Q: What does RPBE//r2SCAN+rVV10 give for the removal of one surface atom as H2O(g) on hydroxylated m-ZrO2(-111) (4.5 bridging OH/nm²) after adsorption of 4.5 HF/nm² (1.33 nm² cell) (remark: not checked against measurements; a rebuilt layer, which a real surface needn't reach; an upper bound)?
A: The lowest-energy removal cost among the sites examined, any ligands taken off the surface is 0.67 eV.

Q: What does transition-state theory on optB88-vdW//r2SCAN+rVV10 (no better than guessing on published processes) give for the initial uptake of MoCl5 after the inhibitor aniline (100 Pa; a layer with a one-molecule gap in each cell wherever it stays) on bare Mo(110) vs. methylated a-SiO2 as a SiOCH model (2.8 nm⁻² Si-CH3, 1.4 nm⁻² OH) (precursor at 10 Pa) (remark: r2SCAN+rVV10 missed its lab check on sticking probabilities; first steps on ideal surfaces, not a film's selectivity; one patch of a glass that a learned potential made; the slab may have a lower form; this approach missed its lab check on selectivity; uptake on Mo(110) may be too high; uptake on SiOCH is rough)?
A: The log10 uptake rate on Mo(110) minus log10 uptake rate on SiOCH at 250 °C is 2.3, the log10 uptake rate on Mo(110) minus log10 uptake rate on SiOCH at 400 °C is 2.9 and the log10 uptake rate on Mo(110) minus log10 uptake rate on SiOCH at 550 °C is 3.2.

Task: estimate the transition-state theory on rev-vdW-DF2//r2SCAN+rVV10 result for the reaction [O]* + Ru(tmm)(CO)3 → [O]Ru(tmm)(CO)2* + CO (Ru(tmm)(CO)3 = tricarbonyl(trimethylenemethane)ruthenium) at a full inhibitor layer of acetic acid (bound by AcOH → C2H3O* + O* + ½ H2; 3.9 per nm²) on clean Mo(110) surface (1.54 nm² cell, gas at 10 Pa) (remark: not checked against measurements; from a constrained structure, not a true saddle; the separated products may be too high; the top may be a constrained point on the way into the layer; with estimated vibrations).
Answer: log₁₀ of the net reaction rate per surface site (s⁻¹) at 150 °C, side reactions ignored -14.7, log₁₀ of the net reaction rate per surface site (s⁻¹) at 250 °C, side reactions ignored -12.5 and log₁₀ of the net reaction rate per surface site (s⁻¹) at 350 °C, side reactions ignored -10.9

Q: What does harmonic transition-state theory on optB88-vdW//rev-vdW-DF2 give for CH3CHC* dissociation to CH2CHC* + H* on the NiSi(111) surface exposing both Ni and Si (remark: the same calculation in rev-vdW-DF2 missed its lab check on barriers)?
A: The log₁₀ of the forward rate constant k_f (s⁻¹) at 200 °C is 1.6, the log₁₀ of the forward rate constant k_f (s⁻¹) at 300 °C is 3.6, the log₁₀ of the forward rate constant k_f (s⁻¹) at 400 °C is 5.0 and the log10 k_b (s⁻¹ per site, unit coverages) at 300 °C is 2.8.

Task: estimate the optB88-vdW//rev-vdW-DF2 result for CH2CHCH on Al-terminated RuAl(100) (remark: the same calculation in rev-vdW-DF2 missed its lab check).
Answer: ΔE_form (ref. CH4(g) and H2(g)) 2.81 eV

Q: What does transition-state theory on r2SCAN+rVV10 give for the reaction Si(nPr)Cl3 → SiC3H7Cl* + Cl* + Cl* (in which further bonds part too; Si(nPr)Cl3 = trichloro(propyl)silane) on clean Ru(0001) surface (1.01 nm² cell, gas at 10 Pa) (remark: this method missed its lab check on sticking probabilities; other bonds change too)?
A: The base-10 logarithm of the reverse rate coefficient in s⁻¹ at 250 °C is -19.4.

Task: estimate the RPBE on rescaled rev-vdW-DF2 geometries result for Ge-substituted CoAl(110) (one Al replaced in the terminating Al/Co plane) (remark: the same calculation in rev-vdW-DF2 missed its lab check on pure metals).
Answer: Ge_Al defect formation energy with chemical potentials from solid Ge and solid Al -0.06 eV and energy of the impurity at this site relative to the same kind of site 4.1 Å deep (negative means more stable here) -0.94 eV

Q: What does transition-state theory on r2SCAN+rVV10 give for the reaction Si-Si + HF → Si-F + H-Si of one molecule with one Si-Si bond in a-Si:H with 10 at.% H (H12Si108 model) (at one 2.43 Å bond picked for a low product, with the attacked Si bonded to 4 Si, and the leaving Si to 4 Si at angles of 62°, 91° and 119° to the bond) (remark: not checked against measurements; a learned potential made the glass; other bonds change too; some cells of the glass have a lower form; may be several orders of magnitude too high; the highest of 2 saddles; no tunnelling or back reaction)?
A: The lg r at 25 °C (reaction frequency r per bond in s⁻¹, gas uptake equilibrated at 1 bar) is 3.7.

Task: estimate the optB88-vdW//rev-vdW-DF2 result for the H-transfer step from adsorbed NH2 to the Ir(111) surface, NH2* → NH* + H* (remark: not checked against measurements).
Answer: energy of reaction with all species adsorbed separately -0.19 eV

Q: What does PBEsol give for Gd,Ga-codoped polar orthorhombic (Pca2_1) Hf0.5Zr0.5O2 with Gd on 6.25% and Ga on 6.25% of the cation sites and compensating vacancies on 3.12% of the O sites (stress-free, one quasi-random Hf14Zr14Gd2Ga2O62 cell, single domain, axis 1 the long one and 3 along the polarization as counted from fluorite) (remark: not checked against measurements)?
A: The piezoelectric charge coefficient (d33) is -3.0 pm/V, the piezoelectric charge coefficient (d31) is -0.8 pm/V, the piezoelectric charge coefficient (d32) is -2.1 pm/V, the piezoelectric charge coefficient (d15) is -0.4 pm/V, the piezoelectric charge coefficient (d24) is 9.7 pm/V and the effective d33,f of a film clamped by its substrate, along c is -3.90 pm/V.

Q: What does ωB97M-V//r2SCAN+rVV10 give for the reaction H(g) + H* → H2(g) (abstraction by a radical) at a surface Si atom on H-covered Si0.75Ge0.25(001)-2×1, strained to the lattice of Si (−1.0%) (2.36 nm² cell) (remark: not checked against measurements; one random arrangement of the alloy)?
A: The E(separated products) − E(separated reactants) is -0.97 eV, the ΔE_rxn from the separated reactants to the adsorbed products, prior to desorption is -1.00 eV and the energy needed to release the adsorbed product into the gas phase is 0.03 eV.

Q: What does a collision-limit estimate on PBE0-D3(BJ) give for the gas-phase reaction B(allyl)Cl2 → BCl2 + allyl (remark: not checked against measurements)?
A: The common logarithm of an upper bound on the high-pressure-limit rate constant in s⁻¹ at 200 °C is -20.6, the common logarithm of an upper bound on the high-pressure-limit rate constant in s⁻¹ at 300 °C is -13.8 and the common logarithm of an upper bound on the high-pressure-limit rate constant in s⁻¹ at 400 °C is -8.9.

Q: What does ωB97M-V/C-PCM//B3LYP-D4 give for bond-breaking attack by aqueous OH⁻, with N(CH3)4⁺ present, on the Si–O bond of the low-k SiOCH model cluster Si(CH3)3–OSiH3 (3 further explicit waters, etchant at 1 mol/L, its parts already together, associative path) (remark: this method missed its lab check; the change with temperature is unreliable)?
A: The log10 k (Eyring, per bond, k in s⁻¹, 80 °C, 1 M preassociated etchant) is 2.2.

Q: What does r2SCAN+rVV10 + SOC give for (Zr_MoV_Te) pair in suspended monolayer 2H-MoTe2 (remark: its spin or shape changed in this method; such values missed their lab check)?
A: The (+/0) thermodynamic transition level above the valence band edge is -0.13 eV, the (+/0) thermodynamic transition level below the conduction band edge is 1.17 eV, the absolute (+1/0) transition level (vacuum level = 0) is -5.08 eV, the (0/-) thermodynamic transition level above the valence band edge is 0.30 eV, the (0/-) thermodynamic transition level below the conduction band edge is 0.74 eV and the absolute (0/-1) transition level (vacuum level = 0) is -4.65 eV.

Task: estimate the r2SCAN+rVV10//rev-vdW-DF2 result for adsorbed SiCl on the (110) surface of tungsten (1.14 nm² cell) (remark: a forced packing, past saturation).
Answer: Ē_f per adsorbate (θ = 12.3 nm⁻², zero of energy: SiH4(g), HCl(g), H2(g)) -1.68 eV and Ē_f per adsorbate (θ = 14.1 nm⁻², zero of energy: SiH4(g), HCl(g), H2(g)) -0.90 eV

Task: estimate the optB88-vdW//rev-vdW-DF2 result for the surface reaction AlH(CH3)Cl(a) → AlHCl(a) + CH3(a) over Al-terminated TiAl(110) (γ phase) (remark: this method puts whole depositions too far uphill).
Answer: energy of reaction with all species adsorbed separately 0.40 eV

Q: What does r2SCAN+rVV10 give for initially bare Al(110), after adsorbing 2.2 N per nm² (0.90 nm² cell) (remark: a rebuilt layer, which a real surface needn't reach; this method missed its lab check on level shifts)?
A: The WF is 4.18 eV and the Δφ vs. the unmodified surface is 0.00 eV.

Task: estimate the binary-encounter-Bethe (BEB) theory on Hartree-Fock orbitals with an ωB97M-V threshold result for gaseous TiF2(OH) (name: difluoro(hydroxo)titanium) (remark: not checked against measurements; Hartree-Fock's electronic state may differ from DFT's).
Answer: electron collisional ionisation rate coefficient in a Maxwellian plasma with kT_e = 2 eV 6.3e-17 m³/s, electron collisional ionisation rate coefficient in a Maxwellian plasma with kT_e = 3 eV 5.6e-16 m³/s, electron collisional ionisation rate coefficient in a Maxwellian plasma with kT_e = 5 eV 4.6e-15 m³/s and electron collisional ionisation rate coefficient in a Maxwellian plasma with kT_e = 10 eV 3.1e-14 m³/s

Q: What does r2SCAN give for a pair made of substitutional B on the Si site and substitutional C on the O site (B_Si–C_O) in α-quartz silica (P3_221) (in its lowest form at each charge) (remark: not checked against measurements)?
A: The Ω_rel at q = 0 is -8.6 Å^3.

Q: What does PBEsol on HSE06 geometries give for interstitial N in HfZrO4 (Pc) (polar orthorhombic phase, Hf and Zr in alternate (001) planes, charge 0, spin 1/2, about C1 symmetry, nucleus: Zr with 7 O at 2.03 to 2.27 Å, 4.58 Å from the atom with the most spin)?
A: The ⁹¹Zr quadrupole coupling constant C_Q is 15.7 MHz and the local spin population from Voronoi analysis is 0.004 electrons.

Q: What does DLPNO-CCSD(T)/CBS//B3LYP-D4 plus ωB97M-V/SMD solvation give for the aqueous cleavage of the Si-H bond of Si(OSiH3)(SiH3)(OH)-H (a cluster model of silicon with oxygen) by HF2⁻ (3 further explicit waters, etchant at 1 mol/L, associative path) (remark: this method missed its lab check; the change with temperature is unreliable)?
A: The log10 k (Eyring, per bond, k in s⁻¹, 80 °C, 1 M etchant) is 3.9.

Q: What does optB88-vdW//r2SCAN+rVV10 give for HfCl4 adsorbed on a full inhibitor layer of acetylacetone (enol) (bound by Hacac + OH* → C5H7O2* + H2O; 2.8 per nm²) on Cu2O(100) surface bearing 5.6 bridging OH groups per nm², representing the native oxide of copper (1.43 nm² cell) (remark: not checked against measurements)?
A: The molecular ΔE_ads (negative for binding) is -0.45 eV.

Q: What does RPBE//rev-vdW-DF2 give for the reaction Al(N(CH3)2)2* + CuI* → Al(N(CH3)2)2I* + Cu* on Al-terminated θ-CuAl2(001) (remark: this method puts whole depositions too far uphill; the surface itself rearranges)?
A: The energy of reaction with all species adsorbed separately is 0.12 eV.

Task: estimate the CCSD(T)//PBE0-D3(BJ) result for the gas-phase reaction Al(CH3)2F → Al(CH3)F + CH3 (remark: not checked against measurements).
Answer: Δ_rH(298 K) 347.1 kJ/mol